Simulation summary

formula & symmetry & system & theory & remark & net magnetic moment μ [Bohr magnetons per atom] \\
\hline
CoPtZn2 & Fm-3m & (110) surface, 10.4 Å film & GGA-PBEsol & doubtful & 0.19 \\